Calculations on the 24 Zn atoms in amorphous InGaZnO4 (cooled at 3 K/ps) (defect-free, quenched sample 1) with r²SCAN with semicore states (remark: such values missed their lab check; a learned potential made the glass) yield a mean absolute ⁶⁷Zn quadrupolar coupling constant C_Q over all sites of 21.8 MHz, a ⟨abs(C_Q)⟩ of ⁶⁷Zn over the 18 sites with 4 Zn–O bonds each of 22.7 MHz and a ⟨abs(C_Q)⟩ of ⁶⁷Zn over the 6 sites with 5 Zn–O bonds each of 18.8 MHz. With CCSD(T)//ωB97X-D3(BJ), we obtain for the gas-phase dissociative ionization e⁻ + FeF2(CO) → FeF2 + CO⁺ + 2 e⁻ (remark: not checked against measurements) a thermochemical threshold at 0 K of 14.43 eV. With r²SCAN on r²SCAN+rVV10 geometries, we obtain for a free-standing rock-salt (Fm-3m) MgO(100) slab with 8 cation layers (2×2 cell, with 1 × (O replaced by 2 Cl) on each face per 35 Å² cell) (remark: not checked against measurements) a surface energy (mean of both faces, relative to the crystal and free HCl and H2O at 0 K) of 0.96 J/m^2, an energy relative to the bulk rock salt (Fm-3m) phase and free HCl and H2O at 0 K of 131.1 meV per cation, a formation energy of the Cl-substituted slab from the clean slab and HCl with loss of H2O, per O replaced by 2 Cl (negative if favourable) of -0.304 eV and a size of the vacuum-level shift from one face to the other of 0.00 eV. With optB88-vdW//rev-vdW-DF2, we obtain for AlF3(ads) → AlF2(ads) + F(ads) on Al-terminated Al3Ta(110) (remark: this method puts whole depositions too far uphill) a reaction energy relative to isolated adsorbed species, without coadsorbate interactions of 0.83 eV. With r²SCAN+rVV10, we obtain for B-substituted Al0.67Sc0.33N in the layered hexagonal phase, kept flat, with B at 8.33% cation-site occupancy (ε_xx = ε_yy = +1% referred to the wurtzite phase's (0001) plane, one SQS realization, Al28Sc16B4N48) an effective number of nearest neighbors of Al of 3.7, a mean Al bond length of 1.895 Å, an effective number of nearest neighbors of Sc of 4.4, a mean Sc bond length of 2.080 Å, an effective number of nearest neighbors of B of 2.7 and a mean B bond length of 1.478 Å. Calculations on an ordered monolayer of the sulfonic acid C10H5F17O3S (R-SO3H → RSO3* + H*, R = 1H,1H,2H,2H-perfluorodecyl, H* on a surface anion) on unfunctionalized Cu2O(111) (molecular coverage 3.23 nm⁻², 1 per periodic cell) with BEEF-vdW on rev-vdW-DF2 geometries (remark: this kind of calculation missed its lab check; such changes were mostly too negative; a non-stoichiometric surface may be more stable; includes a rearrangement of the surface) yield a surface-dipole contribution to the work function change on coating (vacuum-level step, no band bending) of 0.58 eV. Calculations on the gas-phase reaction Zr(OMe)4(py) → Zr(OMe)4 + pyridine (py: pyridine) with ωB97M(2)//PBE0-D3(BJ) (remark: not checked against measurements) yield a reaction enthalpy for bond cleavage at 298 K of 62.6 kJ mol⁻¹. With RPBE//rev-vdW-DF2, we obtain for Ta(NH2)(HF)F3/ε-TaN(10-11) (N-terminated surface) (remark: the same calculation in rev-vdW-DF2 missed its lab check) an E_form using solid Ta and HF, NH3 and H2 gases as references of -5.96 eV.